Formula, Case, Functional, Remark, Result
an adlayer of CH2CHCHCH2 on Ru(0001), 1.02 nm² cell, r2SCAN+rVV10//rev-vdW-DF2, "a forced packing, past saturation", mean adsorption energy per adsorbate (negative if bound) (4.9 per nm²) -1.40 eV
an adlayer of NO on Si-terminated IrSi(011) (axes b < a < c), 1.57 nm² cell, RPBE//rev-vdW-DF2, not checked against measurements; the surface itself rearranges, mean adsorption energy per adsorbate (negative if bound) (6.4 per nm²) -0.95 eV; mean adsorption energy per adsorbate (negative if bound) (7.6 per nm²) -0.88 eV
an adlayer of PF3 on Si-terminated MnP-type RhSi(011) (axes b < a < c), 1.58 nm² cell, optB88-vdW//rev-vdW-DF2, not checked against measurements, mean adsorption energy per adsorbate (negative if bound) (0.6 per nm²) -1.17 eV; mean adsorption energy per adsorbate (negative if bound) (1.3 per nm²) -1.18 eV; mean adsorption energy per adsorbate (negative if bound) (1.9 per nm²) -1.19 eV; mean adsorption energy per adsorbate (negative if bound) (2.5 per nm²) -1.20 eV; mean adsorption energy per adsorbate (negative if bound) (3.2 per nm²) -1.14 eV; mean adsorption energy per adsorbate (negative if bound) (3.8 per nm²) -1.10 eV
"NO overlayer on ZrSi2(021) (Si termination, c < a < b)", supercell area of 0.92 nm², r2SCAN+rVV10//rev-vdW-DF2, not checked against measurements; lies above a mixture of thinner and denser layers in rev-vdW-DF2, mean adsorption energy per adsorbate (negative if bound) (3.3 per nm²) -2.58 eV
NO-covered Al-terminated Al3Ta(110), supercell area of 1.4 nm², rev-vdW-DF2, not checked against measurements; the surface itself rearranges; at best metastable in rev-vdW-DF2; lies above a mixture of thinner and denser layers in rev-vdW-DF2, mean adsorption energy per adsorbate (negative if bound) (4.3 per nm²) -2.42 eV
NO adlayer on the Si-terminated C49-TiSi2(021) surface (a < c < b), supercell area of 1.36 nm², rev-vdW-DF2, not checked against measurements; at best metastable in rev-vdW-DF2, mean adsorption energy per adsorbate (negative if bound) (3.7 per nm²) -2.65 eV
CH3-covered Al-terminated RuAl(100), supercell area of 1.07 nm², optB88-vdW//rev-vdW-DF2, "not checked against measurements; at best metastable in rev-vdW-DF2; a forced packing, past saturation", mean adsorption energy per adsorbate (negative if bound) (13.0 per nm²) -1.08 eV
an adlayer of CH3 on Co/Si-terminated CoSi2(110), 1.21 nm² cell, RPBE//rev-vdW-DF2, not checked against measurements, mean adsorption energy per adsorbate (negative if bound) (0.8 per nm²) -1.82 eV; mean adsorption energy per adsorbate (negative if bound) (3.3 per nm²) -1.68 eV; mean adsorption energy per adsorbate (negative if bound) (4.9 per nm²) -1.66 eV; mean adsorption energy per adsorbate (negative if bound) (6.6 per nm²) -1.56 eV; mean adsorption energy per adsorbate (negative if bound) (8.2 per nm²) -1.44 eV; mean adsorption energy per adsorbate (negative if bound) (9.9 per nm²) -1.32 eV
molecularly adsorbed ethylbenzene layer on molybdenum (110), "1.75 nm² cell, PhEt: ethylbenzene", r2SCAN+rVV10//rev-vdW-DF2, "not checked against measurements; at best metastable in rev-vdW-DF2; a forced packing, past saturation", mean adsorption energy per adsorbate (negative if bound) (3.4 per nm²) -1.62 eV
an adlayer of vtms on Al-terminated θ-CuAl2(001), "1.83 nm² cell, vtms: vinyltrimethylsilane, SiC5H12", RPBE//rev-vdW-DF2, not checked against measurements, mean adsorption energy per adsorbate (negative if bound) (0.5 per nm²) -0.51 eV; mean adsorption energy per adsorbate (negative if bound) (1.1 per nm²) -0.45 eV; mean adsorption energy per adsorbate (negative if bound) (1.6 per nm²) -0.43 eV; mean adsorption energy per adsorbate (negative if bound) (2.2 per nm²) -0.40 eV; mean adsorption energy per adsorbate (negative if bound) (2.7 per nm²) -0.16 eV
an adlayer of C6H6 on Si-terminated hexagonal MoSi2(10-11), 1.07 nm² cell, r2SCAN+rVV10//rev-vdW-DF2, "not checked against measurements; the surface itself rearranges; at best metastable in rev-vdW-DF2; a forced packing, past saturation", mean adsorption energy per adsorbate (negative if bound) (3.7 per nm²) 0.45 eV
C2H4 overlayer on Rh(211), supercell area of 1.07 nm², r2SCAN+rVV10//rev-vdW-DF2, the slab's lower magnetic state isn't used, mean adsorption energy per adsorbate (negative if bound) (0.9 per nm²) -1.88 eV; mean adsorption energy per adsorbate (negative if bound) (1.9 per nm²) -1.83 eV; mean adsorption energy per adsorbate (negative if bound) (2.8 per nm²) -1.83 eV; mean adsorption energy per adsorbate (negative if bound) (3.7 per nm²) -1.66 eV; mean adsorption energy per adsorbate (negative if bound) (4.7 per nm²) -1.55 eV; mean adsorption energy per adsorbate (negative if bound) (5.6 per nm²) -1.47 eV
an adlayer of atomic Zn on Co(0001), 0.85 nm² cell, optB88-vdW//rev-vdW-DF2, not checked against measurements; lies above a mixture of thinner and denser layers in rev-vdW-DF2, mean adsorption energy per adsorbate (negative if bound) (4.7 per nm²) -1.40 eV; mean adsorption energy per adsorbate (negative if bound) (7.1 per nm²) -1.45 eV; mean adsorption energy per adsorbate (negative if bound) (9.4 per nm²) -1.45 eV
CH3 adlayer on the Co/Si-terminated CoSi(100) surface, supercell area of 1.17 nm², r2SCAN+rVV10//rev-vdW-DF2, not checked against measurements; the slab's lower magnetic state isn't used, mean adsorption energy per adsorbate (negative if bound) (0.9 per nm²) -2.27 eV; mean adsorption energy per adsorbate (negative if bound) (3.4 per nm²) -2.23 eV; mean adsorption energy per adsorbate (negative if bound) (5.1 per nm²) -2.21 eV; mean adsorption energy per adsorbate (negative if bound) (6.8 per nm²) -2.05 eV; mean adsorption energy per adsorbate (negative if bound) (8.5 per nm²) -1.91 eV; mean adsorption energy per adsorbate (negative if bound) (10.2 per nm²) -1.67 eV
C6H6-covered Si-terminated Mo5Si3(110), supercell area of 1.01 nm², RPBE//rev-vdW-DF2, not checked against measurements, mean adsorption energy per adsorbate (negative if bound) (1.0 per nm²) 0.25 eV; mean adsorption energy per adsorbate (negative if bound) (2.0 per nm²) 0.55 eV; mean adsorption energy per adsorbate (negative if bound) (3.0 per nm²) 0.48 eV; mean adsorption energy per adsorbate (negative if bound) (4.0 per nm²) 0.41 eV
"NH3/RuSi(110), CsCl-type, Ru/Si-terminated surface", supercell area of 0.97 nm², optB88-vdW//rev-vdW-DF2, not checked against measurements; at best metastable in rev-vdW-DF2, mean adsorption energy per adsorbate (negative if bound) (7.2 per nm²) -0.48 eV